Computed values

amorphous SiO2 with 1.4 free OH per nm², etch step (*O)2SiF2 + H2O(g) → (*O)SiF2(OH) + *OH (H2O breaking the Si-O back bond; once the site has reacted with 1 HF), at the Si that starts bonded to F at 1.58, F at 1.58, O at 1.59 and O at 1.60 Å, whose 1.60 Å bond breaks, 1.45 nm² cell by r2SCAN+rVV10 (remark: one patch of a glass that a learned potential made; one site of one small amorphous model; the surface is metastable, as it has a lower form; charges from the smooth valence density) => q_Bader(reacting Si) at the TS 3.28 e, q_Bader(reacting H) at the TS 0.68 e